Calculated properties

r2SCAN predicts that neutral interstitial C in HfTi₃CN₃ (Amm2, no. 38) (supercell size: 32 atoms) has a D(E) averaged from about 0.4 eV below to about 0.4 eV above E_F of 0.334 states/eV per atom.
SOGGA gives YZrZn (Cmcm) a D(E) averaged from about 0.4 eV below to about 0.4 eV above E_F of 0.858 states/eV per atom.
r2SCAN+rVV10 gives a neutral Sn vacancy (site 2 of 3) in Sn₄Ni₃PdSr₂ (P-4m2, no. 115) (supercell size: 30 atoms) a D(E) averaged from about 0.4 eV below to about 0.4 eV above E_F of 0.655 states/eV per atom.
HSE12 gives CuRh₆Mg₅ (Immm, no. 71) a D(E) averaged from about 0.4 eV below to about 0.4 eV above E_F of 0.408 states/eV per atom.